{"compound": "amorphous InGaZnO4", "system": "O atom (neighbours Ga at 1.82 Å (which has 4 O), Zn at 1.95 Å (4 O), In at 2.12 Å (6 O); 3.06 Å from the defect) at an O vacancy holding one H (charge -1; as H on metal; the missing O was bonded to 1 In and 3 Ga; nearest metals Ga at 2.0 Å, Ga at 2.2 Å, Ga at 2.5 Å, In at 2.5 Å and In at 2.9 Å)", "method": "LAK ΔSCF on r2SCAN geometries", "remark": "not checked against measurements; a learned potential made the glass; metals trap two of the electrons, and in HSE06 such forms are almost never as stable as charge +1; without the cell's charged background, about 0.2 eV higher per unit of positive charge", "E_B(O 1s) − ⟨E_B(O 1s, defect-free film)⟩ [eV]": -0.31}